Simulation summary

At the r2SCAN+rVV10//rev-vdW-DF2 level, MoOF3* dissociation to MoF3* + O* at the (111) surface of molybdenum (remark: this method puts whole depositions too far uphill) shows an energy change of the surface reaction, each species adsorbed on its own of -0.33 eV.
According to ωB97M-V//PBE0-D3(BJ), the gas-phase reaction SiF3(OiPr) → SiF3(OH) + propene (remark: not checked against measurements) has an enthalpy of activation at 298 K (one step) of 221.9 kJ/mol, a Gibbs activation energy of the one-step reaction at 298 K and 1 bar of 220 kJ/mol, a Gibbs activation energy of the one-step reaction at 500 K and 1 bar of 219 kJ/mol and a Gibbs activation energy of the one-step reaction at 700 K and 1 bar of 217 kJ/mol.
At the optB88-vdW//rev-vdW-DF2 level, SiO_ads → O_ads + Si_ads on the (110) surface of tungsten (remark: not checked against measurements) shows an energy change of the surface reaction, each species adsorbed on its own of -1.01 eV.
According to HISS, a vacancy of N in wurtzite AlN in P63mc (net spin 1 μB at charge +2 and 0 μB at charge +1) (remark: such barriers missed their lab check, and real ones can be far lower) has a height of the crossing point above the initial-state minimum in the configuration coordinate diagram, hole capture at q = +1 of 0.02 eV and a hole capture barrier from Marcus theory (initial charge state +1) of 0.01 eV.